## CO on unpassivated, bare Ru(10-10), coverage 1.09 per nm², intact
r²SCAN+rVV10 results
closest bonding distance of adsorbate C to surface Ru: 1.87 Å
largest Δd(C-O) on adsorption: 0.027 Å

## wurtzite AlN, hafnium–magnesium defect pair (Hf_Al–Mg_Al), charge +1, spin 1/2, about Cs symmetry, nucleus: Al with 4 N at 1.87 to 1.91 Å, 1.91 Å from the atom with the most spin
PBEsol on HSE06 geometries results
quadrupole coupling constant C_Q(²⁷Al): 4.48 MHz
Voronoi atomic spin population ρ: 0.001 electrons